According to PBEsol, gold as a solute on the (111) face of cubic Ni (Fm-3m, #225) (unreconstructed, with the A step (close-packed, with a square microfacet), on the vicinal (557) surface with terraces 12.0 Å wide, one Au per 7.3 Å of step, with Au as an adatom on the terrace, in an hcp hollow) (remark: not checked against measurements; on a coarse k-mesh) has a relative energy ΔE with respect to the preferred terrace adatom site of 0.04 eV.
According to HSE06-D3(BJ)//r2SCAN+rVV10, the reaction O-H* + Hf(NMe2)4 → O-Hf(NMe2)3* + HNMe2 (first ligand exchange) on m-HfO2(-111) surface with mixed hydroxylation, 2.3 bridging and 2.3 terminal OH per nm² (1.31 nm² cell) (remark: r2SCAN+rVV10 missed its lab check on barriers) has an activation energy from the adsorbed state of 0.06 eV, a relative energy of the transition state (zero = separated reactants) of -3.09 eV and an energy barrier of the reverse surface reaction, from adsorbed products of 0.35 eV.
According to r2SCAN with semicore states, an O atom (bonded to 1 In, 1 Ga and 1 Zn at 1.78 to 2.16 Å) in a-InGaZnO4 (cooling rate 270 K/ps) (defect-free, quenched sample 2) (remark: such values missed their lab check; a learned potential made the glass) has a C_Q (e²qQ/h) of ¹⁷O of 4.55 MHz.
At the r2SCAN-D4//ωB97X-D3(BJ) level, the gas-phase dissociative ionization e⁻ + TaCl5 → TaCl4⁺ + Cl + 2 e⁻ (remark: not checked against measurements) shows a 0 K thermochemical threshold energy of 10.79 eV.
According to transition-state theory on RPBE with r2SCAN+rVV10's prefactor, one Mo adatom at the triangular-microfaceted B step of the Ir(111) surface (remark: the same calculation in r2SCAN+rVV10 missed its lab check on barriers) has an adatom jump rate per path on the terrace at 25 °C of 1400 s⁻¹, an adatom jump rate per path on the terrace at 100 °C of 110000 s⁻¹, an adatom jump rate per path on the terrace at 250 °C of 1.6e+07 s⁻¹ and an adatom jump rate per path on the terrace at 400 °C of 2.5e+08 s⁻¹.
According to transition-state theory on rev-vdW-DF2//r2SCAN+rVV10, the reaction O-H* + MoO2Cl2 → O-MoO2Cl* + HCl at a full inhibitor layer of tris(dimethylamino)(methyl)silane (bound by SiMe(NMe2)3 + H* → SiC5H15N2* + C2H7N; 1.4 per nm²), less one molecule per cell, on a-SiO2 (4.1 OH/nm²) (1.45 nm² cell, gas at 10 Pa) (remark: not checked against measurements; one patch of a glass that a learned potential made; the slab has a lower form; with estimated vibrations) has a lg(r_net / s⁻¹) per site, competing pathways excluded, T = 250 °C of -1.2, a lg(r_net / s⁻¹) per site, competing pathways excluded, T = 400 °C of -1.2 and a lg(r_net / s⁻¹) per site, competing pathways excluded, T = 550 °C of -1.1.
According to optB88-vdW//rev-vdW-DF2, atomic O adsorbed on Ru(0001) precovered with 1.3 (EtCp) per nm² (1.59 nm² cell) (remark: the same calculation in rev-vdW-DF2 missed its lab check on clean surfaces) has a ΔE_form (ref. H2O(g) and H2(g)) of -0.72 eV.
According to r2SCAN, the perfect 0° (screw) dislocation in cubic ZnTe (F-43m, #216) (Burgers vector 1/2⟨110⟩, line along ⟨110⟩, lowest core structure found, dipole array with cores 21 Å apart) (remark: not checked against measurements) has an E_c at r_0 = b of 0.279 eV/Å, a dislocation line energy (core + elastic) of 0.520 eV/Å, an elastic energy prefactor Kb²/(4π) of the dislocation line of 0.218 eV/Å and an excess volume per unit length of dislocation line of 2.9 Å³/Å.
At the rev-vdW-DF2 level, the reaction Rh(cod)(Cp)* + O* → Rh(cyclo[CH2CH2CHCHCH2CHCHCH])(Cp)* + OH* on Rh(211) (cod: 1,5-cyclooctadiene) (remark: this method puts whole depositions too far uphill) shows a reaction energy relative to isolated adsorbed species, without coadsorbate interactions of -1.33 eV.
At the r2SCAN + Boltzmann transport with a constant relaxation time level, rhombohedral NbBe3 (R-3m, #166) (r2SCAN structure) (remark: this method missed its lab check on Hall coefficients for a constant mean free path) shows a low-field ordinary Hall constant at 295 K for a field applied along the a direction (positive if hole-like) of -0.125 ×10⁻¹⁰ m³/C, a R_H (ordinary, B → 0, B ∥ c, T = 295 K, negative if electron-like) of -4.76 ×10⁻¹⁰ m³/C and a direction-averaged initial slope dρ_H/dB of the ordinary Hall resistivity at 295 K (negative if electron-like) of -1.67 ×10⁻¹⁰ m³/C.
At the r2SCAN level, the coherent twin boundary on (111) in SiC (F-43m) (a rotation twin, under 2% compressive biaxial strain in the plane, repeated every 36 Å) (remark: not checked against measurements; a shift away from the gap comes only from the repetition; not converged with the faults' spacing) shows a calculated decrease in band gap of -0.057 eV, a valence-band offset relative to the perfect crystal (positive when the edge is higher) of 0.015 eV and an E_CBM − E_CBM(perfect crystal) of 0.072 eV.
According to HSE06, copper substituting for aluminum in α-Al2O3 (R-3c, #167) (charge 0, spin 1, about C3 symmetry, nucleus: Al with 6 O at 1.86 to 1.97 Å, 2.64 Å from the atom with the most spin) (remark: the isotropic part lacks core polarization) has a ²⁷Al principal hyperfine constant A_ii (smallest in magnitude) of -2.41 MHz, an aluminum-27 A-tensor principal value ranked second by magnitude of -4.48 MHz and a principal ²⁷Al hyperfine coupling of largest magnitude of -4.48 MHz.
According to r2SCAN+rVV10, the reaction [C4H10N]* + Hf(NMe2)4 → NMe2* + [C4H10N]Hf(NMe2)3 (Hf(NMe2)4 = tetrakis(dimethylamido)hafnium) at a full inhibitor layer of butylamine (bound by BuNH2 → C4H10N* + ½ H2; 6.1 per nm²), less one molecule per cell, on clean Cu(111) (1.48 nm² cell) (remark: an inhibitor lifts off the surface, over an unknown barrier; includes a rearrangement of the surface) has a QTAIM charge of the reacting Cu atom at the transition state of -0.04 e and a QTAIM charge of the reacting Hf atom at the transition state of 2.44 e.
At the B3LYP-D4/C-PCM with no outer waters level, aqueous-phase [Ge(H3SiO4)2(OH)2] (tetrahedral, singlet, ligand bound by 2 O, protonated at O ×6; ligand, in any protonation state: silicate) shows a bond length r(O-H) at the H bearing the most positive charge of 0.970 Å, a ZPVE of 323.4 kJ/mol and a number of atoms coordinated to Ge of 4.
According to rev-vdW-DF2, surface decomposition of SiClF* to SiF* + Cl* on the Si termination of NbSi2(10-12) (remark: not checked against measurements) has a reaction energy relative to isolated adsorbed species, without coadsorbate interactions of -0.79 eV.
At the r2SCAN+rVV10 with HSE06 band edges + a hydrogenic model with r2SCAN's band mass level, silicon substituting for antimony in InSb (remark: an unsure finite-size correction; spin-orbit coupling matters here, and is left out; this method missed its lab check) shows a (0/1−) level relative to the valence band maximum of 0.02 eV and a (0/1−) level's depth below the conduction band minimum of 0.34 eV.
According to LAK, tetragonal SrNi2P2 (I4/mmm, #139) (r2SCAN structure) has an areal ballistic conductance for transport normal to the (001) plane of 0.370 ×10¹⁵ S/m², an areal ballistic conductance for transport normal to the (100) plane of 0.821 ×10¹⁵ S/m², an areal ballistic conductance for transport normal to the (110) plane of 0.803 ×10¹⁵ S/m², an areal ballistic conductance for transport normal to the (101) plane of 0.791 ×10¹⁵ S/m² and an areal ballistic conductance for transport normal to the (111) plane of 0.788 ×10¹⁵ S/m².
According to optB86b-vdW on r2SCAN geometries, silver substituting for aluminum in cubic RuAl (Pm-3m, #221) (rich limits set by the pure elements or spontaneous vacancies, ignoring other compounds) (remark: not checked against measurements) has an Ag impurity formation energy in the Ru-rich limit, referenced to bulk Ag of 2.02 eV and an Ag impurity formation energy in the Al-rich limit, referenced to bulk Ag of 3.27 eV.
At the r2SCAN level, SiGe (F-43m) with In on 3.7% of the Ge sites (8.7×10²⁰ cm⁻³) (ordered alloy, periodic array of neutral dopants, at the undoped r2SCAN lattice, no spin-orbit coupling) (remark: not checked against measurements) shows an E_F depth below E_V (undoped host in the RBA, same hole density p) of 0.328 eV and a D(E_F) for rigid bands of the pure host at matched hole density of 4.3e+21 per eV per cm³.
At the r2SCAN+rVV10//rev-vdW-DF2 level, CN* on N/Ti-terminated TiN(100) (remark: the same calculation in rev-vdW-DF2 missed its lab check) shows a formation energy referenced to gas-phase CH4, NH3 and H2 of 2.45 eV.
At the scalar-relativistic r2SCAN level, an isolated neutral N–Cr atom pair (lowest electronic state found, the interaction energy over the bare nuclei's repulsion) (remark: not checked against measurements) shows a screening function at r = 0.8 Å of 0.0191, a screening function at r = 0.9 Å of 0.0113, a screening function at r = 1 Å of 0.00634, a screening function at r = 1.1 Å of 0.00298, a screening function at r = 1.2 Å of 0.000665 and a screening function at r = 1.3 Å of -0.000856.
At the r2SCAN-D4//PBE0-D3(BJ) level, the gas-phase reaction Zn(C2H5)I → ZnHI + C2H4 (remark: the same calculation in ωB97M-V missed its lab check on main-group barriers) shows an Eyring activation enthalpy at 298 K (single step) of 193.0 kJ/mol.
At the ωB97M-V//ωB97X-D3(BJ) level, the reaction C2F5CH=CH2(g) + e⁻ → CF3CFCHCH2(g) + F⁻(g) (parent molecule: 3,3,4,4,4-pentafluoro-1-butene) (remark: not checked against measurements) shows a 0 K thermochemical threshold energy of 1.09 eV.
According to r2SCAN+rVV10 with HSE06 band edges, lithium substituting for germanium in alpha-GeSe (Pnma, #62) (in the growth that favours it most, with chemical potentials relative to the elements of -2.04 eV for Li and 0 eV for Ge) (remark: not checked against measurements) has a formation energy (charge -1, Fermi level at VBM) of 0.96 eV and an E_form (E_F at midgap) of 0.28 eV.
At the HSE06 level, an yttrium vacancy defect in cubic Y2O3 (Ia-3, #206) (charge +1, spin 1, on the Y site with 6 O at a mean 2.28 Å, about C1 symmetry, nucleus: O with 3 Y at 2.28 to 2.40 Å, with the most spin) (remark: the state is in doubt) shows a principal component of A(¹⁷O) with the smallest absolute value of 42.5 MHz, an intermediate-magnitude principal value of the ¹⁷O hyperfine tensor of 43.2 MHz, a ¹⁷O HFC principal value A_ii (greatest in magnitude) of -148 MHz and a core contribution to the ¹⁷O Fermi contact term of 53.6 MHz.
At the r2SCAN molecular dynamics level, the recoil ejection of H from the surface of Si0.5Ge0.5(100)-(2×1), with one H on each dimer atom, then modified (added HF: 0.8 per nm²) (kick along the outward normal to the H atom, which has 1 H-Ge bond to the surface and is outermost, 1.22 nm² cell at 0 K) (remark: not checked against measurements) shows a critical recoil energy of 3.24 eV and a recoil threshold in units of the frozen-atom removal energy of 1.02.
At the PBEsol level, P42/nmc ZrO2 containing 3.12 cation% La, 3.12 cation% Gd and compensating vacancies on 1.56% of O sites (stress-free, one quasi-random Zr30LaGdO63 cell) (remark: not checked against measurements) shows a smallest pseudocubic lattice constant of 5.097 Å, an intermediate pseudocubic lattice parameter of 5.101 Å and a maximum pseudocubic lattice parameter of 5.187 Å.
At the rev-vdW-DF2//r2SCAN+rVV10 level, the reaction Sn (second layer) + Si (top layer) → Sn (top layer) + Si (second layer) (direct exchange between the top two layers; the two bonded atoms swap places directly, with no adatom or vacancy to help) on Cl-covered Si(001)-2×1 (2.36 nm² cell) (remark: not checked against measurements) shows an activation energy barrier (E_a) of 2.64 eV and a reverse barrier of 2.65 eV.
According to PBEsol, the band of the antisymmetric C-H stretch of CH3 bonded to N (the higher in wavenumber of 2 such; 3 modes per cell) at the reacting site after the step Ge-H* + Hf(NMe2)4 → Ge-Hf(NMe2)3* + HNMe2 on H–Ge(100)(2×1) with one Ge–H bond per dimer atom (1.3 nm² cell) (remark: the product may have lower forms) has an avg. bond length (stretching bonds) of 1.104 Å.
At the transition-state theory with Eckart tunneling on PW6B95-D3(BJ)//ωB97X-D3(BJ) level, WO2Cl2 + SiH4 → W(SiH3O)(OH)Cl2 (addition, gas phase) (remark: not checked against measurements; needs a change of spin, so may be far slower; may be far slower at low pressure; a path in another spin may be far faster; strong spin-orbit coupling is left out) shows a log10 of the HPL rate coefficient (cm³ molecule⁻¹ s⁻¹) on the singlet PES at 100 °C of -41.0, a log10 of the HPL rate coefficient (cm³ molecule⁻¹ s⁻¹) on the singlet PES at 200 °C of -35.3, a log10 of the HPL rate coefficient (cm³ molecule⁻¹ s⁻¹) on the singlet PES at 300 °C of -31.5 and a log10 of the HPL rate coefficient (cm³ molecule⁻¹ s⁻¹) on the singlet PES at 400 °C of -28.8.
According to rev-vdW-DF2, the reaction Ti(N(CH3)2)2* + H* → Ti(N(CH3)2)* + HN(CH3)2* on Si-terminated C54-TiSi2(111) (remark: this method missed its lab check; the saddle is only one stage's, and another may be higher; DFT didn't follow the whole path) has a ΔE‡ from the separately adsorbed reactants of 1.04 eV.
According to scalar-relativistic r2SCAN, an isolated neutral Cr–Te atom pair (lowest electronic state found, spin-unrestricted) has a N↑ − N↓ at 0.9 Å separation of 2, a N↑ − N↓ at 1 Å separation of 2, a N↑ − N↓ at 1.1 Å separation of 4, a N↑ − N↓ at 1.2 Å separation of 4, a N↑ − N↓ at 1.3 Å separation of 6 and a N↑ − N↓ at 1.4 Å separation of 6.